Simulation summary

Q: What does PBEsol+DMFT give for As substituting for Pt in A15 Mo3Pt [Pm-3n] (25% As)?
A: The largest paramagnetic-state d-shell local moment at long times is 0.073 Bohr magnetons and the highest instantaneous on-site magnetic moment of the d electrons is 1.772 Bohr magnetons.